Simulation summary

1. Ru (space group Fm-3m, No. 225): DFT (PBEsol) (remark: doubtful) mean Fermi velocity ⟨vF⟩ 6.936 10⁵ m/s
2. InGaSSe (space group P3m1, No. 156): PBE+D3(BJ) heat of formation -0.6 eV atom⁻¹
3. Sn5S2Se2Te (space group R-3m, No. 166), at the lattice parameters of Ge5S2Se2Te: PW91 (remark: doubtful) density of states N(E) averaged over approximately EF ± 0.2 eV 0.090 states/eV per atom
4. Ti2NiSi6 (space group Immm, No. 71): MACE-MPA-0 (machine-learned potential) arithmetic mean of the Voigt and Reuss shear moduli 66.73 GPa, Hill Young's modulus EH 169.9 GPa
5. Fe2Si3 (space group P-4c2), -0.75% uniaxial strain along [100]: DFT (PBEsol) (remark: doubtful: the gap is so narrow that the bands may be inverted) effective mass of electrons 2.01 m0
6. Li4BiFe3O8 (space group R-3m): PBE+U lattice parameter a 6.270 angstrom, c lattice constant 14.85 angstrom
7. Na3OCl (space group Pm-3m), -1% biaxial strain in the (111) plane: PBEsol+D3(BJ) calculated smallest valence-to-conduction band gap at the same k-point 2.245 eV
8. SnSiO4 (space group P321), on the lattice of GeSiO4: r2SCAN meta-GGA mean nearest-neighbour (NN) spacing 1.709 angstrom, average distance from the Sn site to its 4 nearest neighbors 1.898 angstrom
9. SnO (space group Pmn21), +3.6% shear strain between [001] and [100]: PBE+D3(BJ) mean nearest-neighbour (NN) spacing 2.154 angstrom, minimum first-shell coordination distance d_min of Sn 2.154 angstrom, longest Sn–X distance (X = first-shell neighbor) 2.173 angstrom
10. Fe3Au3O8 (space group R32, No. 155): PET-OMat-S (machine-learned potential) (remark: without LO-TO splitting) maximum zone-center phonon frequency (no LO-TO splitting) 608 cm⁻¹
11. WCrS2Se2 (space group P3m1), -2% biaxial strain in the (0001) plane: PET-MAD-S 1.6+D3(BJ) (machine-learned potential) E_strain 11.71 meV atom⁻¹, mean in-plane stress σ∥ (positive = tensile) -5.218 GPa
12. LiAlO2 (space group P6_3/mmc, No. 194): DFT (PBEsol) minimum optical phonon frequency ω_min at the Γ point (imaginary modes negative) -240.0 cm⁻¹, mean electronic dielectric constant ε∞ 3.057, isotropically averaged refractive index n(λ → ∞) 1.748, optical anisotropy Δn (ne − no) -0.084 [expt.: LiAlO2 (orthorhombic, Pna21): refractive index = 1.615 (at 589 nm, greatest principal value)]
13. Ru2CoNi (space group P3m1): MACE-MPA-0 (machine-learned potential) minimum optical phonon frequency ω_min at the Γ point (imaginary modes negative) 113.4 cm⁻¹
14. Si2GeSn (space group Cm), -0.5% uniaxial strain along [100]: DFT (PBEsol) longest Si–X distance (X = first-shell neighbor) 2.593 angstrom, average strain perpendicular to the loading direction 0.152 %
15. hcp Cu, ε_biax = -1.2% in the (11-20) plane: ADP (force field) minimum optical phonon frequency ω_min at the Γ point (imaginary modes negative) 113.9 cm⁻¹
16. CsRbPtCl6 (space group F-43m, No. 216), at a pressure of 2 GPa: DFT (PBEsol) (remark: without LO-TO splitting) maximum zone-center phonon frequency (no LO-TO splitting) 344 cm⁻¹